Within Stillinger-Weber (force field), monoclinic Cd4Zn2Se3S3 (Pm) (1 + 1 superlattice) is found to have an arithmetic mean of the Voigt and Reuss shear moduli of 36.02 GPa and a Young's modulus E in the Hill approximation of 91.24 GPa. Within PET-OMat-S (machine-learned potential), monoclinic PtRuNi2Si2Ge2 (Pm) (1 + 1 superlattice) is found to have an arithmetic mean of the Voigt and Reuss shear moduli of 55.85 GPa, a Young's modulus E in the Hill approximation of 149.7 GPa, a frequency of the highest optical mode at Γ in the computed cell of 372.4 1/cm, a Poisson's ratio (Hill) of 0.340, a longitudinal sound speed in the polycrystalline material of 5.063 km s⁻¹ and a transverse acoustic velocity v_T in polycrystalline form of 2.493 km s⁻¹. orthorhombic PdCuSn2 (Pmma) was studied in PET-MAD-S 1.6 (machine-learned potential), where its arithmetic mean of the Voigt and Reuss shear moduli equals 21.39 GPa, its Young's modulus E in the Hill approximation equals 59.46 GPa and its frequency of the highest optical mode at Γ in the computed cell equals 247.8 1/cm. tetragonal Mg2CdAs2 (P-4m2) was studied in MACE-MPA-0 (machine-learned potential), where its arithmetic mean of the Voigt and Reuss shear moduli equals 21.60 GPa, its Young's modulus E in the Hill approximation equals 57.00 GPa, its c11 equals 87.87 GPa, its c12 equals 32.74 GPa, its c13 equals 35.73 GPa and its c33 equals 90.32 GPa. Within PET-MAD-S 1.6 (machine-learned potential), Pb4C2SiGe (Pm) (1 + 1 superlattice) is found to have an arithmetic mean of the Voigt and Reuss shear moduli of 24.54 GPa and a Young's modulus E in the Hill approximation of 64.01 GPa. Within MACE-MPA-0 (machine-learned potential), orthorhombic TaInSeS (Pmm2) (1 + 1 superlattice) is found to have an arithmetic mean of the Voigt and Reuss shear moduli of 20.60 GPa, a Young's modulus E in the Hill approximation of 53.97 GPa, a Poisson's ratio (Hill) of 0.310, a longitudinal sound speed in the polycrystalline material of 3.201 km s⁻¹, a transverse acoustic velocity v_T in polycrystalline form of 1.679 km s⁻¹ and a Debye temperature Θ_D from the average sound velocity of 196.3 K. Within SevenNet-0 (machine-learned potential), tetragonal Mn2Al2SiGe (P4/nmm) (2 + 2 superlattice) is found to have an arithmetic mean of the Voigt and Reuss shear moduli of 21.57 GPa, a Young's modulus E in the Hill approximation of 60.94 GPa, a c11 of 146.3 GPa, a c12 of 76.08 GPa, a c13 of 107.3 GPa and a c33 of 221.5 GPa. monoclinic ZrTiSiGe (P2_1) (2 + 2 superlattice) was studied in PET-OMat-S (machine-learned potential), where its arithmetic mean of the Voigt and Reuss shear moduli equals 74.57 GPa and its Young's modulus E in the Hill approximation equals 188.4 GPa.